DFT results

Si: silicon with 1 As, 1 F and 2 H added, and 2 Si removed, structure 75de4d | PBEsol | energy difference ΔE with respect to the starting configuration -0.46 eV